Calculated properties

According to RPBE-D3//r²SCAN+rVV10, PH3 on the fluorinated β-Ga2O3(010) surface carrying 2.9 terminal and 8.7 bridging F atoms per nm² (coverage 0.73 per nm², intact) (remark: not checked against measurements; the surface is metastable, as it has a lower form; a bond of the surface opens) has a ΔE_ads (negative means binding) of -1.17 eV.

According to HSE06, half-Heusler BiNiMg [#216] (remark: not checked against measurements) has a ρ₀ × λ, isotropic constant electron mean free path of 11.2 ×10⁻¹⁶ Ω m².

At the r²SCAN molecular dynamics level, one impact of a neutral 50 eV Ar atom on Si(100)-(2×1) surface with all dimers doubly occupied by Br (one per dimer atom) (incident at 75° from the normal, on a line that passes 1.68 Å from Br 2.1 Å above the top and 0.29 Å from Br 2.1 Å above the top, slab at 0 K, depths below the host's highest atom, negative above it) (remark: one trajectory, not a mean) shows a projectile depth d(t = 25.9 fs) of -4.53 Å, a projectile depth d(t = 30.2 fs) of -4.37 Å, a projectile depth d(t = 55.7 fs) of -3.87 Å, a projectile depth d(t = 81.5 fs) of -3.95 Å, a projectile depth d(t = 84.2 fs) of -4.01 Å and a projectile depth d(t = 99.1 fs) of -4.63 Å.

At the r2SCAN level, a Ga atom (bonded to 5 O at 1.84 to 2.05 Å) in a-InGaZnO4 at a low density of 5.53 g/cm³ (defect-free, quenched sample 7) (remark: such values missed their lab check; a learned potential made the glass) shows a ⁷¹Ga quadrupole coupling constant (C_Q) of -12.0 MHz and a η (EFG) of 0.21.